4H-carborundum, silicon antisite on the carbon site, site 2a: 0 0 0.19
functional: r2SCAN with HSE06 band edges
(0/+) CTL above the VBM: 0.56 eV
(0/+) CTL below the CBM: 2.58 eV